Computed values

With DD-PBE0 on HSE06 geometries, we obtain for the vacancy ($\mathrm{Vac_{C}}$) in diamond (carbon) (charge +1, spin 1/2, about C2v symmetry, nucleus: C with 3 C at 1.49 Å, 2.72 Å from the atom with the most spin, mean of 2 alike) an isotropic ¹³C hyperfine coupling constant of -18.6 MHz, a ¹³C anisotropic hyperfine parameter b (A∥ = a + 2b) of -9.94 MHz and an integrated spin magnetization in the atom's Voronoi volume of -0.095 electrons.
With r²SCAN on HSE06 geometries, we obtain for a pair made of interstitial carbon and interstitial carbon ($\mathrm{C_{i}}$–$\mathrm{C_{i}}$) in 4H-silicon carbide (4H polytype, charge +1, spin 1/2, about Cs symmetry, nucleus: C with 2 C at 1.32 to 1.39 Å and 1 Si at 1.78 Å, part of the defect and with the most spin) (remark: in a test radical the isotropic part was over 25% off the all-electron value) an isotropic ¹³C hyperfine coupling constant of 19.8 MHz and a ¹³C anisotropic hyperfine parameter b (A∥ = a + 2b) of 25.4 MHz.
Calculations on a pair made of tin at the silicon position and carbon at the oxygen position ($\mathrm{Sn_{Si}}$–$\mathrm{C_{O}}$) in α-quartz silica [#154] (charge +1, spin 1/2, about C1 symmetry, nucleus: C with 2 O at 1.36 to 1.42 Å and 1 Si at 1.97 Å, part of the defect and with the most spin) with DD-PBE0 on HSE06 geometries (remark: this charge is never the stable one) yield an isotropic ¹³C hyperfine coupling constant of 223 MHz, a ¹³C anisotropic hyperfine parameter b (A∥ = a + 2b) of 79.5 MHz and an integrated spin magnetization in the atom's Voronoi volume of 0.746 electrons.
Calculations on a pair made of a carbon interstitial defect and a substitutional tin atom ($\mathrm{C_{i}}$–$\mathrm{Sn_{Si}}$) in diamond cubic silicon [#227] (charge -1, spin 1/2, about Cs symmetry, nucleus: C with 3 Si at 1.76 to 1.79 Å, part of the defect, 1.76 Å from the atom with the most spin) with r²SCAN on HSE06 geometries (remark: probably depends on the cell's size; in a test radical the isotropic part was over 25% off the all-electron value) yield an isotropic ¹³C hyperfine coupling constant of 3.22 MHz and a ¹³C anisotropic hyperfine parameter b (A∥ = a + 2b) of 0.98 MHz.